PBEsol on HSE06 geometries gives substitutional Al on the Zr site neighboring substitutional Y on the Zr site in ordered Hf0.5Zr0.5O2 [Pc, no. 7] (polar orthorhombic phase, Hf and Zr in alternate (001) planes, charge -1, spin 1/2, about C1 symmetry, nucleus: Zr with 7 O at 2.06 to 2.25 Å, 3.6 Å from the atom with the most spin) (remark: this charge is never the stable one; the isotropic part is numerically unsure by about 3 MHz; the isotropic part lacks core polarization) a ⁹¹Zr isotropic hyperfine coupling constant of 5.79 MHz.

RPBE at r²SCAN's lattice predicts that substitutional Fe on the Ga site neighboring substitutional Si on the Ga site in α-GaN (charge 0, C1 symmetry, local vibrational mode: the 2nd highest of 8, mainly a stretch of N-Si) (remark: may lie within the host's longitudinal optical band) has a harmonic frequency ω of 765 1/cm.

optB88-vdW on rev-vdW-DF2 geometries gives an ordered monolayer of the alcohol C12H26O (R-OH → RO* + ½ H2, R = dodecyl) on (110) face of bare tantalum (remark: this kind of calculation missed its lab check) an energetically most favorable coverage on a per-molecule basis (out of 3.72, 4.35 and 5.21) of 3.72 molecules/nm².

r²SCAN with a full core hole predicts that an O atom (neighbours Zn at 2.03 Å (which has 5 O), In at 2.04 Å (4 O), In at 2.13 Å (5 O); 2.52 Å from the defect) at an O vacancy (charge +2; the missing O was bonded to 3 In; nearest metals In at 2.2 Å, In at 2.3 Å, In at 2.6 Å, Ga at 3.3 Å and Zn at 3.7 Å) in InGaZnO4 (amorphous, low density, 4.75 g/cm³) (remark: such values missed their lab check; a learned potential made the glass; includes a lasting rearrangement of the glass) has an O K-edge onset energy relative to that of the same atom in the defect-free cell of -1.05 eV and a ΔE_centroid (O K-edge XAS, relative to the same atom without the defect) of -0.15 eV.

r²SCAN+rVV10 gives Si- and Ce-codoped o-Hf0.5Zr0.5O2 (Pca2₁), Si at 3.12% and Ce at 3.12% of the cation sublattice (stress-free, one Hf15Zr15SiCeO64 SQS, monodomain, 1 = long axis, 3 = polarization direction with fluorite as the nonpolar reference) (remark: not checked against measurements) an elastic stiffness C44 of 89 GPa, an elastic stiffness C55 of 89 GPa and an elastic stiffness C66 of 124 GPa.

HSE06//r²SCAN+rVV10 gives initially bare diamond(100), with symmetric dimers (2×1), after adsorbing 1.0 HF per nm² (surface area of 1.01 nm² per cell) (remark: r2SCAN+rVV10 missed its lab check on level shifts; r2SCAN+rVV10's magnetism here may be an artefact) a highest occupied energy level in the top half of the slab with respect to vacuum of -6.35 eV and a local LUMO energy in the slab's upper half (vacuum level as zero) of -3.75 eV.

DD-PBE0 + transition-state theory with r²SCAN prefactors gives interstitial hydrogen in amorphous gallium zinc oxide (Ga:Zn = 2:1) (168-atom supercell, sample 7) (remark: a learned potential made the glass; the activation energy is too high, to judge by measurements) a log₁₀(D / cm² s⁻¹) at 100 °C for EF = E_CBM, including trapping at q = -1 of -25.5, a log₁₀(D / cm² s⁻¹) at 200 °C for EF = E_CBM, including trapping at q = -1 of -20.7, a log₁₀(D / cm² s⁻¹) at 300 °C for EF = E_CBM, including trapping at q = -1 of -17.5 and a log₁₀(D / cm² s⁻¹) at 400 °C for EF = E_CBM, including trapping at q = -1 of -15.3.

DFT-r2SCAN predicts that Os diffusing by the vacancy mechanism in Ni2Al3 [P-3m1, no. 164] (substitutional on the Al site, paired with an Al vacancy, chemical potentials limited by the elemental phases or spontaneous vacancy formation, competing compounds neglected) (remark: this method missed its lab check; diffusion in real samples may be far faster) has an Ea for diffusion, equilibrium cv, Ni-rich of 3.35 eV and an Ea for diffusion, equilibrium cv, Al-rich of 4.41 eV.

PBEsol on r²SCAN geometries gives Ga diffusing by the vacancy mechanism in V2N [P-31m, no. 162] (substituting for V, as a complex with a vacant V site) (remark: not checked against measurements; activation energies built on it missed their lab check) an in-plane migration barrier, (001) plane of 2.87 eV, an upper limit on the migration energy for diffusion in all three dimensions of 2.98 eV and an energy of the highest solute–vacancy exchange transition state above the lowest-energy solute–vacancy pair of 0.60 eV.

RPBE//r²SCAN+rVV10 gives the ligand transfer F* + BI3 → I* + BFI2, which hands I to a top Si atom (originally bonded to 3 O and 1 F) on α-cristobalite SiO2(101) with 4.9 F atoms per nm² (surface area of 1.63 nm² per cell) (remark: not checked against measurements) an E_ads of the reactant prior to reaction (more negative = stronger binding) of 0.28 eV, an E_rxn, isolated reactants to isolated products of 0.05 eV, a reaction energy with products still adsorbed, relative to the separated reactants of 0.30 eV and a reaction energy of the product desorption step of -0.24 eV.

RPBE//rev-vdW-DF2 predicts that the reaction AlH(acac)* → AlH* + acac* on Al-terminated NiAl(100) (acac: acetylacetonate) has an Ea from the adsorbed reactant of 0.73 eV.

DFT-HSE06 gives a gallium vacancy near the interface of Al2O3 with the (110) surface of In0.5Ga0.5As (interface 1, upper (110) surface of In0.5Ga0.5As adjoining Al2O3: site 5.0 Å within In0.5Ga0.5As, bonded to 4 As) (remark: one site in one model; shallow levels aren't counted; includes a wider rearrangement of the stack; the defect moves or rebonds away from this site) an energetically favoured charge state with EF at the top of the In0.5Ga0.5As valence band of 1 e and a stable defect charge state at EF = EC of In0.5Ga0.5As of -3 e.